Computed values

the study of doping limits (r2SCAN+rVV10, against HSE06's band edges) predicts that InGa3SeS3 (space group P63/mmc) has an E_pin(p-type) − E_VBM of -0.14 eV, an n-type doping limit (E_CBM − EF) of 0.10 eV and a max(n-type doping limit below CBM, p-type doping limit above VBM) of 0.10 eV.
the study of doping limits (r2SCAN, against HSE06's band edges) predicts that monoclinic Cs2ZnGeS4 (space group C2, No. 5) has an E_pin(p-type) − E_VBM of 0.57 eV and an n-type doping limit (E_CBM − EF) of 0.97 eV.
the study of doping limits (r2SCAN, against HSE06's band edges) predicts that tetragonal ordered Ga0.5Al0.5Sb (space group I-42d, No. 122) has an E_pin(p-type) − E_VBM of -0.65 eV and an n-type doping limit (E_CBM − EF) of 0.00 eV.
the study of doping limits (r2SCAN+rVV10, against HSE06's band edges) predicts that monoclinic magnesium zinc oxide Mg3Zn11O14 (space group Cm, No. 8) has an E_pin(p-type) − E_VBM of 0.03 eV and an n-type doping limit (E_CBM − EF) of -1.45 eV.